| Crystal | Symmetry | System | Functional | Remark | Result |
|---|---|---|---|---|---|
| CaF2 | No. 225 | Y-for-Ca substitution complexed with interstitial F | r2SCAN | - | pairing energy (positive if bound) for Y_Ca[+] + F_i[0] ⇌ (Y_Ca-F_i)[+] 0.02 eV; pairing energy (positive if bound) for Y_Ca[+] + F_i[-] ⇌ (Y_Ca-F_i)[0] 0.63 eV |
| La3Ga5SnO14 | P321 | Si on Ga's site, site 2d at 1/3 2/3 0.47, in the growth that favours it most | r2SCAN with HSE06 band edges | By its imaginary polar vibration the perfect crystal would distort at 0 K, and these numbers are for the undistorted form | E_form at the VBM (q = +1) -3.58 eV; E_form at the VBM (q = 0) 1.59 eV; E_form at the VBM (q = -1) 7.54 eV |